Calculated properties

- extra carbon atom in an interstitial position near the SiO2/SiC(1-100) boundary (4H polytype), 2.4 Å into the 4H-SiC from interface 1, bonded to 1 C + 2 Si at charge +2, bonded to 1 C + 3 Si at charge -2: TASK (remark: one site in one model; its depth differs with its charge; the same calculation in HSE06 missed its lab check) (+2/+1) charge transition level above the VBM of 4H-SiC 0.64 eV, (-1/-2) charge transition level above the VBM of 4H-SiC 2.57 eV